Calculated properties

BaIn4Pd2Y (space group Amm2, orthorhombic) was studied in r²SCAN, where its mean interband ε2 from 800 to 2500 nm equals 36.

Within r2SCAN+rVV10 shifted to the HSE06 gap, Cu2HfS3 (space group P21/m, monoclinic) is found to have a calculated onset above band gap of 0.05 eV, an onset of direct absorption at 10 per μm of 2.35 eV, a direct absorption at 589 nm of 0.80 per μm and an efficiency of an ideal solar cell 0.5 μm thick by direct absorption of 27.1 %.

Within r²SCAN, H3O9P3Sc2 (space group P63/m, hexagonal) is found to have a bulk modulus of 20 GPa.

AlBiO3 (space group R-3c, rhombohedral) was studied in r2SCAN shifted to the HSE06 gap+SOC, where its onset of direct absorption at 1 per μm equals 3.15 eV, its calculated onset above band gap equals 0.10 eV, its onset of direct absorption at 10 per μm equals 3.22 eV, its direct absorption at 589 nm equals 0.00 per μm and its efficiency of an ideal solar cell 0.5 μm thick by direct absorption equals 3.0 %.